First-principles data

Within MACE-MPA-0 (machine-learned potential), monoclinic Pb<sub>3</sub>Se<sub>2</sub>Te [#15] (-2.4% isotropic strain within the (100) plane) is found to have a volume of 31.3 Å³ per atom.